Simulation summary

Task: estimate the HSE06 result for HfNi$_6$Ge in P$\bar{6}$m2.
Answer: E$_f$ -0.26 eV atom⁻¹

Q: What does PBEsol+D3(BJ) give for Al2SSeTe in Cc, no. 9?
A: The E$_f$ is -0.71 eV atom⁻¹.

Q: What does r2SCAN give for Ga$_2$NP in Pmm2?
A: The E$_f$ is -0.38 eV atom⁻¹.

Q: What does MACE-MPA-0+D3(BJ) (machine-learned potential) give for RbNa2OCl in P4/mbm (remark: doubtful)?
A: The E$_f$ is -1.58 eV atom⁻¹.

Q: What does SevenNet-0 (machine-learned potential) give for YRhCuZn in F$\bar{4}$3m?
A: The E$_f$ is -0.46 eV atom⁻¹.

Q: What does MS0 give for AgInSeS in Pm?
A: The E$_f$ is -0.36 eV atom⁻¹.

Task: estimate the PET-OMat-S (machine-learned potential) result for CaIn$_2$Se$_4$ in Fd$\bar{3}$m.
Answer: E$_f$ -0.86 eV atom⁻¹

As measured, CdSiAs2 (I-42d) has a formation enthalpy of -74.5 kJ/mol, or -0.193 eV/atom.
Task: estimate the PET-OMat-S (machine-learned potential) result for chalcopyrite CdSiAs$_2$ in I$\bar{4}$2d.
Answer: E$_f$ -0.11 eV atom⁻¹

Q: What does PBEsol give for Sc3CPb in Pm-3m?
A: The E$_f$ is -0.75 eV atom⁻¹.

Q: What does HSE06 give for SrMgBiH in P4/nmm?
A: The E$_f$ is -0.69 eV atom⁻¹.

Q: What does PET-OMat-S (machine-learned potential) give for Ga$_3$AsBi$_2$ in Cmc2$_1$?
A: The E$_f$ is -0.05 eV atom⁻¹.

Task: estimate the HSE06 result for Cu$_3$Co$_4$Ge$_2$ in P$\bar{3}$m1 (remark: doubtful).
Answer: E$_f$ -0.03 eV atom⁻¹

Q: What does LDA give for RbNaSe in P4/nmm (remark: doubtful: it includes the strain energy of another functional's geometry)?
A: The E$_f$ is -1.12 eV atom⁻¹.

Q: What does LDA give for Mg$_2$Al$_2$Se$_5$ in P$\bar{3}$m1?
A: The E$_f$ is -1.00 eV atom⁻¹.

Q: What does PBEsol give for Hg3Zn3S5Se in P3m1?
A: The E$_f$ is -0.46 eV atom⁻¹.

Task: estimate the r2SCAN result for AgCuAl in I4mm (remark: doubtful: it relaxed to a cell whose proportions differ from the given one's by over 8%).
Answer: E$_f$ -0.09 eV atom⁻¹

Q: What does PBEsol give for Sr$_2$ScO$_3$Cl in P4/nmm?
A: The E$_f$ is -3.12 eV atom⁻¹.

Task: estimate the r²SCAN+D3(BJ)-ATM result for Sr6Ca2N4Se in R3m.
Answer: E$_f$ -0.95 eV atom⁻¹

Q: What does optPBE-vdW give for PbCd$_5$Se$_6$ in R3?
A: The E$_f$ is -0.55 eV atom⁻¹.

Q: What does r2SCAN give for Sc4C2SbP in P-6m2?
A: The E$_f$ is -0.99 eV atom⁻¹.

Q: What does vdW-DF-cx give for AgZnScSe$_3$ in Cm (remark: doubtful: it includes the strain energy of another functional's geometry)?
A: The E$_f$ is -0.79 eV atom⁻¹.

Q: What does PBEsol give for GeZr$_2$S$_3$Se$_3$ in P3m1 (remark: doubtful: it includes the strain energy of another functional's geometry)?
A: The E$_f$ is -1.07 eV atom⁻¹.

Task: estimate the LDA result for ZnSc2O in R3m (remark: doubtful: it includes the strain energy of another functional's geometry).
Answer: E$_f$ -1.75 eV atom⁻¹

Q: What does PET-OMat-S (machine-learned potential) give for Pb$_2$Cd$_3$S$_3$Te$_2$ in R3m?
A: The E$_f$ is -0.44 eV atom⁻¹.